We ran MACE-MPA-0 (machine-learned potential) on LiAg₂ (Fd3̄m) (remark: without LO-TO splitting) and found that its highest-frequency Γ mode without LO–TO splitting is 222 1/cm.

When Fe₃PtPd (P4mm) (same cell size and shape as Fe₃PtNi) is calculated with DFT (PBEsol), the theoretical band gap Eg is 0.00 eV.

When TaNbN2 (P-6) is calculated with DFT-LDA, the near-Fermi-level density of states (DOS, window half-width ≈ 0.4 eV) is 0.127 states/eV per atom.

We ran DFT (PBEsol) on LiHfZr2 (Pmm2) (+0.75% uniaxial strain along [001]) and found that its distance from Li to its farthest first-shell neighbor is 3.232 angstrom and its average lateral strain is -0.243 %.